DFT results

r2SCAN+rVV10 gives a surface O atom (bonded to 2 H and 3 Mg; donating an H bond to Cl, donating an H bond to O; 0.2 Å above the adsorbate-free surface's top heavy atom) beside intact adsorbed BCl3 on hydroxylated MgO(111) (13.1 bridging OH/nm²) (adsorbate coverage of 1.09 per nm²) (remark: a bond of the surface opens) a shortest O–H bond length of 0.99 Å, a largest bond length d(O–H) of 1.01 Å, a shortest O–Mg bond length of 2.15 Å, a largest bond length d(O–Mg) of 2.33 Å, a r(H···Cl) as hydrogen-bond donor of 1.90 Å and a r(H···O) as hydrogen-bond donor of 1.84 Å.